DFT results

Compound & Symmetry & System & Theory & Remark & Substitution energy E$_{sub}$ [eV] \\
\hline
C & R-3m & As substituting for C, under +0.5% of biaxial strain in the (111) plane, 1 in 32 & DFT-PBE & doubtful: it includes the strain energy of another functional's geometry & 9.93 \\
ZrTi2N3 & I4/mmm & Hf substituting for Zr, 1 in 5 & PET-MAD-S 1.6 (machine-learned potential) & - & -0.19 \\